Hg<sub>2</sub>SnPbAs<sub>4</sub> (space group #121) was studied in HSE06, where its bulk elastic modulus equals 53 GPa.